Ge1 Si1 Ta1 in I4mm / DFT (PBE) / DOS within ~0.2 eV of EF: 0.276 states/eV per atom
Br3 Cl3 Ru2 in Amm2, under uniaxial strain of +3% in the [100] direction, other dimensions fixed / vdW-DF-C09 / DOS within ~0.2 eV of EF: 0.762 states/eV per atom / strain energy per atom: 7.131 meV atom⁻¹ / stress along the uniaxial loading direction (positive for tension): 2.899 GPa
C1 N3 Nb3 Ti1 in P4/mmm, (001)-plane biaxial strain: +2% / DFT (PBEsol) (remark: doubtful: the k-mesh, or the interpolation on it, may be too coarse) / DOS within ~0.2 eV of EF: 0.487 states/eV per atom
Al1 B2 N1 P2 in P3m1 / revPBE / DOS within ~0.2 eV of EF: 0.250 states/eV per atom
tantalum hafnium nitride TaHf3N4 in R-3m, at a pressure of 1.5 GPa / vdW-DF-cx / DOS within ~0.2 eV of EF: 0.341 states/eV per atom
As1 Sb3 in Cm, (100)-plane biaxial strain: +1%, cell clamped out of plane / rVV10 (remark: doubtful) / DOS within ~0.2 eV of EF: 0.066 states/eV per atom
barium titanium hafnium oxide BaTi2HfO6 in R32, at a pressure of 9 GPa / DFT (PBEsol) / DOS within ~0.2 eV of EF: 0.455 states/eV per atom / spin polarization near EF: 21.15 % / max. atomic spin moment ms: 0.429 μB
NbP in P63/mmc, started as wurtzite / DFT (PBEsol) / DOS within ~0.2 eV of EF: 0.497 states/eV per atom / G_VRH: 41.48 GPa / polycrystalline Young's modulus (Hill): 113.8 GPa / structural energy difference relative to the I41md form: 522.7 meV atom⁻¹ / Poisson's ratio (Hill): 0.371
InCu3O2 in R-3m / MS2 / DOS within ~0.2 eV of EF: 0.047 states/eV per atom
SiGe in Iba2, +2.4% biaxial strain in the (001) plane / DFT (PBEsol) / DOS within ~0.2 eV of EF: 0.140 states/eV per atom / strain energy per atom: 10.67 meV atom⁻¹ / average in-plane stress (σxx + σyy)/2 (tensile > 0): 3.692 GPa
intermetallic CoAg2Cu in Pmm2 / WC / DOS within ~0.2 eV of EF: 0.942 states/eV per atom / average band velocity magnitude at EF: 2.725 10⁵ m/s / spin polarization near EF: -67.34 % / max. atomic spin moment ms: 1.604 μB
tin platinum selenide SnPtSe4 in P-3m1 / PBE+D3(BJ) (remark: doubtful: it relaxed to a cell whose proportions differ from the given one's by over 8%) / DOS within ~0.2 eV of EF: 0.177 states/eV per atom / intraband plasma frequency ωp (isotropic average): 1.622 eV / ab-plane unscreened plasma frequency: 1.571 eV / intraband plasma energy for polarisation parallel to the c axis: 1.720 eV / ρ0λ averaged over transport directions: 84.01 10⁻¹⁶ Ω m² / product of resistivity and electron mean free path in the ab plane: 91.86 10⁻¹⁶ Ω m²